Computed values

crystal; space group; case; functional; remark; result; measured
Mn5Ga3; P63/mcm; (10-10) surface; r²SCAN; -; work function φ 4.2 eV; -
SrCu3Mn4O12; Im-3; -; r2SCAN+U; the magnetic order is undecided; "maximum local moment m_max 2.62 μB; Js 0.55 T; magnitude of the spin polarisation of the Fermi-level density of states 9 %; ferromagnetic stabilization energy relative to the lowest competing magnetic order -51 meV per magnetic atom"; -
AgMg2AlS4; I-42m; -; r²SCAN; -; "max. principal κL (300 K, BTE, r2SCAN) 3.82 W/mK; κL (avg., isotopically pure, 300 K, r2SCAN-BTE) 3.72 W/mK; four-phonon scattering rate of heat-carrying phonons normalized to their total rate at 300 K (Boltzmann equation, r2SCAN functional) 23.2 %; phonon mean free path at 50% cumulative lattice thermal conductivity at 300 K (BTE, r2SCAN) 42.2 nm; κph,a (300 K, r2SCAN BTE) 3.61 W/mK; phonon thermal conductivity along b at 300 K from r²SCAN Boltzmann transport calculations 3.61 W/mK"; -
Sr2NH; R-3m; -; r2SCANh; -; net spin moment 0.0 μ_B/atom; -
paraelectric SrBi2Ta2O9; I4/mmm; -; HSE06; -; calculated bandgap 3.6 eV; SrBi2Ta2O9 (Cmc21): band gap = 3.94 eV (photoconductivity)
Cu2ZnSiSeS3; Cm; -; HSE06; -; "highest Γ-point phonon frequency without LO–TO splitting (HSE06) 506 cm-1; maximum IR mode intensity calculated with HSE06 537 km/mol per formula unit; volume-normalized sum of all IR mode intensities calculated with HSE06 14.08 km/mol per Å³; fraction of the total IR intensity in the strongest line (HSE06) 25 %"; -
Pd2Si; I4/mmm; (100) slab; r²SCAN; -; specific surface energy 1.3 J/m^2; -
YRhSn; P-62m; -; PBEsol; -; bulk resistivity at room temperature 58 μΩ cm; -
Zn2GeSe4; I-4; temperature: 300, grain: 20; Boltzmann equation in r2SCAN; -; "mean κ_lat at T = 300 K obtained by solving the phonon Boltzmann equation with r2SCAN force constants 7.33 W/mK; κ_lat along the lowest-conductivity axis (T = 300 K, BTE, r²SCAN) 6.45 W/mK; max-to-min anisotropy ratio of the phonon thermal conductivity at 300 K from r²SCAN BTE calculations 1.20; mean relative phonon linewidth at 300 K (BTE, r2SCAN) 0.89 %; relative coherence contribution to the lattice thermal conductivity at 300 K (BTE, r2SCAN) 0.89 %; isotropically averaged lattice contribution to the thermal conductivity for a crystallite size of 20 nm at 300 K (DFT, r2SCAN) 1.91 W/mK"; -
KOH; P21/c; -; the Bethe-Salpeter equation (on r2SCAN's bands); -; "Eb^BSE (lowest singlet exciton) 1.061 eV; singlet–triplet energy gap ΔEST 203.5 meV; lowest bright exciton oscillator strength for optimally polarised light 4.9 per nm³; total oscillator strength per unit volume of the lowest-energy bright exciton 1.64 per nm³; offset above S1 of the lowest singlet exciton that is not optically dark 242 meV; E(first bright exciton) − E(S1) 242 meV"; -
BiCuTe2; Pnma; -; r2SCAN, of the electrons alone, at long wavelengths; -; "birefringence δ 0.634; n 4.419"; -
Zn4O3S; R3m; -; r²SCAN; -; "elastic shear modulus 38 GPa; Young's modulus of elasticity 103 GPa"; -
K3Cu3As2; R-3m; -; r²SCAN; -; net spin moment 0.0 μ_B/atom; -
MgFeC2; Amm2; -; PBEsol; -; "mass per unit volume 4.24 g/cm3; energy relative to the most stable decomposition products 215 meV atom⁻¹; N(EF) 0.48 per eV per atom"; -
Cs2MnS2; Ibam; -; HSE06; -; calculated bandgap 3.4 eV; -
Ti5C4O; R-3m; (10-17) slab; r²SCAN; -; specific surface energy 1.8 J/m^2; -
SnW2O8; C2/c; -; r2SCAN+rVV10; -; incompressibility 119 GPa; -
Hf3AlC2 MAX phase; -; wavelength: 580, thickness: 10; r2SCAN, from the optical spectrum; -; plasma frequency ωp of the free electrons 3.71 eV; -
La4P3Br; Cmmm; -; r2SCAN with the coupling to phonons; -; electronic heat capacity coefficient γel (r2SCAN functional) 9.41 mJ/(mol K²); -
Cu2MgGeSe4; I-42m; -; perturbation theory (r2SCAN); -; ion-clamped dielectric constant passed to AMSET 9.5; -
ordered In0.75Al0.25Bi; P-43m; -; Meep, on r2SCAN; -; "wire-grid PER at 193 nm 6.7 dB; wire-grid transmittance T at λ = 193 nm 27 %"; -
KLiO; Cmce; -; r²SCAN; -; "mass per unit volume 2.36 g/cm3; energy relative to the most stable decomposition products 10 meV atom⁻¹; cohesive energy Ec 3.32 eV atom⁻¹"; -
sulvanite Cu3NbTe4; P-43m; -; r2SCAN+rVV10; -; incompressibility 38 GPa; -
rock-salt MgS; Fm-3m; carriers: holes; a thermal average over PBEsol's bands (fitted to HSE06's, with spin-orbit coupling); -; HSE06 hole conductivity mass m*_cond 1.153 mₑ; -